{"formula": "NbPSe", "sg": "Immm", "case": "(100) surface, 8.6 Å film", "xc": "r2SCAN", "work function φ [eV]": 5.0}
{"formula": "TaMoC2", "sg": "Imm2, #44", "case": "(100) surface, t_film = 4.4 Å", "xc": "vdW-DF2", "work function φ [eV]": 4.0}